DFT results

amorphous InGaZnO4, Ga atom (neighbours O at 1.89, 1.94, 1.97 and 2.00 Å; H at 1.59 Å; nearest metal Ga at 2.79 Å; 1.59 Å from the defect) at interstitial H (charge -1; as H on metal; nearest metals Ga at 1.6 Å, Zn at 1.8 Å, Ga at 2.9 Å, In at 3.0 Å and Ga at 3.2 Å); LAK on r2SCAN geometries (remark: such values missed their lab check; a learned potential made the glass; usually not the lowest form at this charge); quadrupole coupling C_Q of ⁷¹Ga 24.1 MHz; field-gradient asymmetry η 0.67